Calculations on an ordered monolayer of the thiol C12H10S (R-SH → RS* + H*, R = biphenyl-4-yl, H* on a surface anion) on unpassivated (110) face of rutile-structured SnO₂ (packing density 3.11 molecules/nm², 2 per supercell) with r2SCAN+rVV10 on rev-vdW-DF2 geometries (remark: not checked against measurements; sensitive to the slab's thickness) yield a grafting energy per molecule from the vapour onto the ungrafted surface (favourable when negative) of -2.59 eV.
With G0W0@ωB97X-D3(BJ)//ωB97X-D3(BJ), we obtain for gaseous SnF(hmds) (name: (bis(trimethylsilyl)amido)fluorotin) a BE of occupied level 1 (levels counted from the highest, degeneracies grouped) of 9.3 eV.
With HSE06 on r2SCAN geometries, we obtain for an In atom (bonded to 4 O and 1 H; to 5 O without the defect; 2.36 Å from the defect) at an O vacancy holding two H (charge 0; as two H on metals; the missing O was bonded to 4 In; nearest metals In at 2.1 Å, In at 2.2 Å, In at 2.4 Å, In at 2.9 Å and In at 3.9 Å) in In₂O₃ with an amorphous structure (remark: such values missed their lab check, which had only other elements; a learned potential made the glass) an indium-115 quadrupolar coupling C_Q of -278 MHz.
With RPBE//rev-vdW-DF2, we obtain for the reaction AlH(iPr-amd)* → Al(iPr-amd)* + H* on Co(0001) (iPr-amd: N,N'-diisopropylacetamidinate) a forward barrier Ea,fwd, referenced to the adsorbed reactant of 0.44 eV.
With r2SCAN ΔSCF on r2SCAN+rVV10 geometries, we obtain for a C atom (bonded to 3 H and C; C-C 1.52 Å) of intact adsorbed Hf(OEt)4 on clean Mo(110) (adsorbed at an areal density of 0.65/nm²) (remark: not checked against measurements) an initial-state part of the C 1s shift (relative to C bonded to 3 H and C in gaseous Hf(OEt)4, 1.52 Å from its heavy neighbour, after adding the adsorbate-free surface's work function) of 0.80 eV.
With TASK on r2SCAN geometries, we obtain for CdTe (F-43m) with Br on 6.25% of the Te sites (9.0×10²⁰ cm⁻³) (periodic array of neutral dopants, at the undoped r2SCAN+rVV10 lattice, no spin-orbit coupling) (remark: not checked against measurements) a shift of the valence band maximum on doping, referenced to the host atomic cores of -0.115 eV, an unfolded weight at the valence band edge Ev of 92 %, a Br-projected weight of the valence-band edge of 0.8 %, a CBM shift upon doping, with host-core alignment of -0.216 eV, a fraction of spectral weight preserved at the conduction band edge of 97 % and a proportion of the CBM wavefunction residing on Br of 1.8 %.
Calculations on a Hᵢ-Hᵢ pair in AlAs (charge 0, nearly D2d symmetry, local vibrational mode: the 3rd highest of 3, mainly a rattling of the whole H2 molecule) with r2SCAN yield a harmonic vibrational frequency of 547 cm⁻¹ and an ω_harm (64-site cell, 1 k-point) of 526 cm⁻¹.
With transition-state theory on RPBE with PBEsol's prefactor, we obtain for a single Zn adatom on Zr(0001) (remark: the same calculation in r2SCAN+rVV10 missed its lab check on barriers; the program warned about an electronic state; the slab's magnetism may be an artefact) an adatom hop rate per path along the easy diffusion direction at 25 °C of 1.8e+10 s⁻¹ and an adatom hop rate per path along the easy diffusion direction at 100 °C of 4.8e+10 s⁻¹.
With PBEsol, we obtain for tantalum at the coincidence-lattice interface of iridium (111) with the aluminum-terminated (0001) face of α-phase Al₂O₃ (areal solute density 1/0.77 nm⁻², commensurate 3:1 surface cells, θ = 30°, ε(Al₂O₃) = -1.1%, -1.1%) (remark: the same calculation in r2SCAN missed its lab check; an idealized interface, with no sites tried inside the Al2O3; the cell's two interfaces act on each other across the thin layer) a Rice-Wang change in work of separation per solute atom, solute on the Ir fracture surface (negative if embrittling) of 0.09 eV.
With r2SCAN, we obtain for a Ga atom (with a share of the trapped electrons; neighbours O at 1.93, 1.99, 2.00 and 2.01 Å; nearest metal Ga at 2.54 Å; 2.54 Å from the defect) at interstitial H (charge -1; as a hydroxyl; nearest metals Ga at 2.4 Å, Ga at 2.5 Å, Ga at 2.7 Å, Ga at 2.7 Å and Ga at 2.8 Å) in Ga₂O₃ with an amorphous structure (remark: not checked against measurements; a learned potential made the glass; metals trap two of the electrons; without the cell's charged background, about 0.2 eV higher per unit of positive charge; with the core hole its sign may differ) an initial-state Ga 1s core-level shift (CLS) from the mean Ga binding energy in the defect-free film of -0.07 eV and a ΔEB(Ga 1s, initial state) with respect to the same site in the defect-free cell of -0.27 eV.
Calculations on an O atom (bonded to 1 In, 1 Ga and 1 Zn; 3.75 Å from the defect) at interstitial H (charge -1; as a hydroxyl; nearest metals Zn at 2.5 Å, Zn at 2.6 Å, In at 2.7 Å, In at 2.8 Å and In at 3.1 Å) in a-InGaZnO (In:Ga:Zn = 1:3:6) with LAK on r2SCAN geometries (remark: such values missed their lab check; a learned potential made the glass; metals trap two of the electrons, and in HSE06 such forms are almost never as stable as charge +1) yield a ¹⁷O quadrupolar coupling constant C_Q of 4.68 MHz.
With r2SCAN + T-matrix and Boltzmann transport, we obtain for the point defect Co_Zn in ZnO (defect conc. 1E20/cm3, q = +1, 4 unpaired e⁻, excl. free-carrier scattering) (remark: this method missed its lab check on dopants that give free carriers; leaves out scattering by the defect's spin or reorientation; the change in the bonds probably reaches beyond the atoms calculated; the longest shear waves are probably too slow) a mean phonon-defect scattering rate τ⁻¹ at 0.5 THz from the mass perturbation VM alone of 0.00012 ns⁻¹ and a mean phonon-defect scattering rate τ⁻¹ at 1 THz from the mass perturbation VM alone of 0.0018 ns⁻¹.
With HSE06 on r2SCAN geometries, we obtain for an O atom (bonded to 3 In and 1 Zn; 2.76 Å from the defect) at an O vacancy (charge +2; the missing O was bonded to 2 In and 2 Zn; nearest metals Zn at 2.1 Å, In at 2.4 Å, Zn at 2.5 Å, In at 2.7 Å and In at 3.2 Å) in amorphous In-Zn oxide (In:Zn = 2:1) (remark: such values missed their lab check; a learned potential made the glass) a ¹⁷O quadrupolar coupling constant C_Q of -2.49 MHz.
With LC-ωPBE-D3(BJ)/SMD//B3LYP-D4, we obtain for the scission by aqueous HF₂⁻ of the Sn–N bond in a Sn(OH)₃-NHSn(OH)₃ cluster modeling the oxidized surface of tin nitride (1 M etchant, 3 more waters treated explicitly, bond from the metal to the incoming group forms first) (remark: this method missed its lab check; the metal has fewer neighbors than in many solids, so may react far more easily than its film; the metal may hold too few waters; ωB97M-V's barriers on metals are below measured ones; forms with a further bridge, which can be much lower, were left out) an activation free energy at 25 °C (largest rise from the reactants or any earlier minimum) of 75.6 kJ mol⁻¹ and a log10 of the Eyring rate constant per bond (s⁻¹) at 25 °C and 1 M etchant of -0.5.
Calculations on the reaction Ti(CH3CH(CH3)O)* → TiO* + CH3CHCH3* on N/Ti-terminated TiN(100) with RPBE//rev-vdW-DF2 (remark: this method puts whole depositions too far uphill) yield a ΔE of reaction with adsorbates at infinite separation of -0.55 eV.
With rev-vdW-DF2, we obtain for an ordered monolayer of the amine C8H19N (R-NH2 → RNH2*, R = octyl) on bare MgO(100) (3.79 molecules per nm², 1 per cell) (remark: this kind of calculation missed its lab check; such changes were mostly too negative) a coating-induced vacuum level shift without band bending of -1.37 eV.